Calculated properties

According to r2SCAN+rVV10, PaCsS3 (space group R-3m) has a calculated density of 4.74 g/cm3, an energy relative to competing phases of 47 meV/atom and a cohesive energy per atom of 5.17 eV atom⁻¹.
At the r2SCAN meta-GGA level, Mn3GeC (space group Pm-3m) (spin-unpolarized) shows a calculated density of 7.89 g/cm3, a cohesive energy per atom of 3.92 eV atom⁻¹ and an electronic density of states at the Fermi level N(EF) of 1.70 per eV per atom.
According to r2SCAN+U, CrBi3O6 (space group P21/m) has a calculated density of 7.79 g/cm3 and an energy relative to competing phases of 55 meV/atom.
At the r2SCAN meta-GGA level, Li5TcO6 (space group C2/m) shows a calculated density of 3.75 g/cm3, an energy relative to competing phases of -86 meV/atom and a cohesive energy per atom of 4.59 eV atom⁻¹.
At the r2SCAN meta-GGA level, AlCuK2Sb2 (space group Ibam) shows a calculated density of 4.05 g/cm3, an energy relative to competing phases of 77 meV/atom and a cohesive energy per atom of 2.78 eV atom⁻¹.
According to rev-vdW-DF2, Nb2TaTl2S6 (space group R32) has a calculated density of 6.75 g/cm3 and an electronic density of states at the Fermi level N(EF) of 0.28 per eV per atom.
According to r2SCAN meta-GGA, V2AlB2 (space group Cmmm) has a calculated density of 4.88 g/cm3, an energy relative to competing phases of 82 meV/atom, a cohesive energy per atom of 5.72 eV atom⁻¹ and an electronic density of states at the Fermi level N(EF) of 0.30 per eV per atom.
According to r2SCAN meta-GGA, InZrF6 (space group Fm-3m) has a calculated density of 3.29 g/cm3 and a cohesive energy per atom of 4.97 eV atom⁻¹.
At the r2SCAN+rVV10 level, MnRbP (space group P4/nmm) shows a calculated density of 3.94 g/cm3 and a cohesive energy per atom of 3.27 eV atom⁻¹.
According to r2SCAN meta-GGA, Ac2YLuS6 (space group P21/c) has a calculated density of 5.81 g/cm3, an energy relative to competing phases of -4 meV/atom and a cohesive energy per atom of 5.81 eV atom⁻¹.
At the DFT (PBE) level, SnHgK2Se4 (space group I-42m) shows a calculated density of 4.88 g/cm3, an energy relative to competing phases of -1 meV/atom and a cohesive energy per atom of 2.67 eV atom⁻¹. Experimentally, SnHgK2Se4 (tetragonal) has a density of 5.237 g/cm³ (203 K, X-ray density).
According to r2SCAN+rVV10, InGeTe (space group R-3m) has a calculated density of 5.61 g/cm3, an energy relative to competing phases of 38 meV/atom, a cohesive energy per atom of 3.32 eV atom⁻¹ and an electronic density of states at the Fermi level N(EF) of 0.01 per eV per atom.